## VSe$_2$, sheet
PBE results
E$_{vac}$ − E$_F$: 5.0 eV

## FeS, sheet, uniaxially strained in-plane by +0.75%, normal to a shortest lattice vector
PBEsol results
E$_{vac}$ − E$_F$: 4.9 eV